DFT results

tetragonal Zn₂RuTi₃ (space group P4/mmm), (101) surface plane, 8.8 Å thick film; DFT (r2SCAN); work function φ 3.82 eV
orthorhombic NiCo (space group Pnma), (100) surface plane, 8.5 Å thick film; DFT-PBEsol; work function φ 4.99 eV
orthorhombic Ga₆Co₅Mn (space group Immm), (001) surface plane, 6.0 Å thick film; r²SCAN+rVV10 (remark: doubtful); work function φ 4.78 eV
tetragonal PdHf₄ (space group I4/mmm), (110) surface plane, 6.8 Å thick film; MVS; work function φ 3.95 eV
tetragonal LaMg₄Ba₃ (space group P4/mmm), (110) surface plane, 14.6 Å thick film; hybrid DFT (HSE06); work function φ 2.59 eV
ZrNbSb (space group Pnma), (100) surface, 3.7 Å film; DFT-PBEsol; work function φ 3.74 eV
Zr₂HfS₆, hafnium-site tantalum in a sheet, on 1 of 4 sublattice sites; DFT-PBEsol (remark: doubtful); work function φ 5.31 eV
tetragonal Al₂AuZr₂ (space group P4/mbm), (100) surface plane, 16.4 Å thick film; r²SCAN+SOC; work function φ 3.79 eV
hexagonal In₃AgIr₂Y₃ (space group P6̄2m), (101̄0) surface plane, 13.1 Å thick film; DFT-PBEsol; work function φ 3.44 eV
Zr₂Hf₃S₈Te₂, zirconium-site niobium (next to 6 S) in a sheet, on 1 of 4 sublattice sites; hybrid DFT (HSE06); work function φ 5.13 eV
orthorhombic BiPd₄As₃ (space group Imm2), (010) surface plane, 6.0 Å thick film; r²SCAN+SOC; work function φ 5.07 eV
rhombohedral Mo₃W₄ (space group R3m), (112̄0) surface plane, 11.1 Å thick film; r²SCAN+rVV10+SOC; work function φ 4.79 eV
tetragonal GaNi₂La₂ (space group P4/mbm), (100) surface plane, 10.8 Å thick film; DFT (r2SCAN); work function φ 2.50 eV
hexagonal Ni₃GeSi (space group P6̄m2), (112̄0) surface plane, 9.5 Å thick film; r²SCAN+rVV10; work function φ 5.05 eV
cubic PtRuP (space group F4̄3m), (110) surface plane, 3.9 Å thick film; rMGGAC; work function φ 4.89 eV
rhombohedral W₃Ta₂ (space group R3̄m), (101̄1) surface plane, 15.0 Å thick film; SG4; work function φ 3.51 eV